Calculated properties

- vitreous As2Se3, reaction As-Se + NH3 → As-NH2 + H-Se of one molecule with one As-Se bond, in the activated complex for reaction at As in 3-fold Se coordination, cleaving a typical 2.42 Å bond to Se that links 2 As at an angle of 100°: r²SCAN+rVV10 (remark: a learned potential made the glass) Bader charge of the attacked As 0.83 e, Bader charge of the leaving Se -0.28 e, Bader charge of the molecule's N -1.27 e, Bader charge of the transferred H 0.18 e